Computed values

Formula; Case; Functional; Remark; Result
SiF3–NHBH2 + H3O⁺(aq) (Si–N acid hydrolysis, SiBN cluster model); microsolvated by 3 extra waters, 1 mol/L etchant, associative route; ωB97M-V/SMD//B3LYP-D4; "this method missed its lab check; probably too high, as the hydronium must stay beside the bond"; "E_el(INT3, adduct) − E_el(separated reactants) -35.3 kJ mol⁻¹; electronic energy of the fourth transition state relative to the separated reactants (Si-N breaks and H transfer) 11.2 kJ/mol; electronic energy of the product complex relative to the isolated reactants -55.8 kJ mol⁻¹"
the aqueous cleavage of the Si-N bond of Si(NH2)2(OH)-NHSiH3 (a cluster model of silicon nitride) by HF2⁻; 2 further explicit waters, etchant at 1 mol/L, associative path; ωB97M-V/SMD//B3LYP-D4; this method missed its lab check; "E_el(INT3, adduct) − E_el(separated reactants) -52.9 kJ mol⁻¹; electronic energy of the fourth transition state relative to the separated reactants (Si-N breaks and H transfer) -26.5 kJ/mol; electronic energy of the product complex relative to the isolated reactants -113.8 kJ mol⁻¹"
NH3-promoted aqueous-phase hydrolysis of the Si-Ge linkage in the Si(OH)3-GeH3 cluster representing SiGe; microsolvated by 3 extra waters, 1 mol/L etchant, associative route; ωB97M-V/SMD//B3LYP-D4; this method missed its lab check; "electronic energy of INT3 with respect to the isolated reactants, scissile bond broken and a new group attached to the central atom -73.1 kJ mol⁻¹; ΔE_elec(separated reactants → TS4, H transfer) -46.6 kJ mol⁻¹; electronic energy of the product complex relative to the isolated reactants -137.6 kJ mol⁻¹"
the aqueous cleavage of the Si-O bond of Si(NH2)2(OH)-OSiH3 (a cluster model of silicon oxynitride) by two HF; 3 further explicit waters, etchant at 1 mol/L, its parts already together, associative path; ωB97M-V/SMD//B3LYP-D4; this method missed its lab check; "E_el(INT3, adduct) − E_el(separated reactants) -162.1 kJ mol⁻¹; ΔE_elec(separated reactants → TS4, H transfer) -137.5 kJ mol⁻¹; electronic energy of the fourth intermediate (an adduct) with respect to the isolated reactants -149.3 kJ mol⁻¹; electronic energy ΔE of transition state 5 (Si–O scission) with respect to the free reactants -124.7 kJ mol⁻¹; electronic energy of the product complex relative to the isolated reactants -189.9 kJ mol⁻¹"